First-principles data

At the r2SCAN level, substitutional Mo on the Ir site at the Σ3 (111)[1-10] symmetric tilt grain boundary of CsCl-type IrAl (substituting on the most compressed Ir site, one solute atom per 0.62 nm²) (remark: not checked against measurements) shows a segregation energy from a substitutional site in bulk IrAl (negative if bound) of 0.85 eV.